Calculated properties

Within r²SCAN, orthorhombic ordered Tl₃Si₀.₅Ge₀.₅F₇ [Cmmm, #65] (+2.4% biaxial strain in the (100) plane) is found to have a first-shell Si bond distance (max.) of 1.707 angstrom and an out-of-plane strain normal to (100) of -2.054 %. Within GGA-PBE, a freestanding sheet of Bi1 S3 Sb1 is found to have an average nearest-neighbor distance ⟨dNN⟩ of 2.649 angstrom, a geometric thickness (center to center of the outermost atoms) of 6.569 angstrom, an a-axis lattice constant of 3.973 angstrom, a unit-cell edge length b of 7.071 angstrom and an average S-site bond length (first coordination sphere) of 2.853 angstrom. Within r²SCAN, rhombohedral Al3 Bi1 O6 [R3, #146] is found to have a hole conductivity effective mass (directional harmonic mean) of 1.827 m0. tetragonal ordered Ba₀.₅Ca₀.₅SnO₃ [P4/mmm, #123] (on the lattice of BaPbSn2O6) was studied in r²SCAN, where its calculated band-gap energy equals 1.18 eV. monoclinic Al1 Au1 O3 [C2/c, #15] was studied in SevenNet-l3i5 (machine-learned potential) (remark: without LO-TO splitting), where its highest optical phonon frequency at Γ equals 652 1/cm. tetragonal Ca2 Hf1 O6 Ru1 [I4/m, #87] was studied in MACE-MPA-0 (machine-learned potential), where its wavenumber of the lowest-lying optical phonon at the Brillouin zone centre (negative if imaginary) equals -130.4 1/cm. Within r²SCAN, tetragonal As2 Cd1 [I4₁22, #98] is found to have a calculated lowest direct band-gap energy E_dir of 1.182 eV. Within PET-OMAD-S (machine-learned potential), orthorhombic Al6 Ta1 Ti1 [Cmmm, #65] is found to have a heat of formation of -0.37 eV per atom.